diamond cubic silicon, Cl-As pair (Cl_i–As_Si), spin-polarized, total moment 0 μB at charge state +2 and 1 μB at charge state +1 by HISS (remark: one charge is never the lowest (negative U); the pair isn't bound at some charges; such values missed their lab check) -> ΔE_rel at q = +2, initial geometry q = +1 0.32 eV, Huang–Rhys factor in charge state +2, starting from the geometry of charge state +1 12, 1D effective phonon energy ħΩ, charge +2, +2/+1 CCD 27 meV, ΔE_rel at q = +1, initial geometry q = +2 0.20 eV, Huang–Rhys factor in charge state +1, starting from the geometry of charge state +2 9.6, 1D effective phonon energy ħΩ, charge +1, +2/+1 CCD 20 meV